Computed values

Calculations on intermetallic HoAu3 (Pmmn) with PBEsol, harmonic yield a mean force constant of Au by PBEsol of 84 N/m.

With PBEsol, harmonic, we obtain for ErAu4 (I4/m) a mean force constant of Au by PBEsol of 93 N/m.

With PBEsol, harmonic, we obtain for intermetallic DyAuIn (P-62m) a mean force constant of Au by PBEsol of 97 N/m.